* amorphous SiO$_{2}$ with 4.1 OH per 100 Å² of surface, reaction [C2H3O2]* + Ru(acac)2(CO)2 → [C2H3O2]Ru(acac)2(CO)* + CO (Ru(acac)2(CO)2 = bis(acetylacetonato)dicarbonylruthenium) at a full inhibitor layer of acetic acid (bound by AcOH + OH* → C2H3O2* + H2O; 3.4 per nm²), less one molecule per cell,, 1.45 nm² cell, gas at 10 Pa: transition-state theory on r2SCAN+rVV10 (remark: not checked against measurements; an unconfirmed saddle; one patch of a glass that a learned potential made; the slab has a lower form; with estimated vibrations) log10 of the prefactor of the reaction from the adsorbed state in s⁻¹ (250 °C) 11.3, log10 of the rate constant of the reaction from the adsorbed state in s⁻¹ (250 °C) -13.2
* clean ruthenium (0001) surface, reaction Ru(EtCp)(NC4H4) → Ru(EtCp)* + NC4H4* (Ru(EtCp)(NC4H4) = (ethylcyclopentadienyl)(pyrrolyl)ruthenium) at a full inhibitor layer of (dimethylamino)trimethylsilane (bound by SiMe3(NMe2) → SiC5H14N* + ½ H2; 1.9 per nm²), 1.57 nm² cell, gas at 10 Pa: transition-state theory on r2SCAN+rVV10 (remark: not checked against measurements; from a constrained structure, not a true saddle; the inhibitors move aside, over an unknown barrier; the top may be a constrained point on the way into the layer; with estimated vibrations) log10 of the prefactor of the reaction from the adsorbed state in s⁻¹ (250 °C) 12.1, log10 of the rate constant of the reaction from the adsorbed state in s⁻¹ (250 °C) 9.0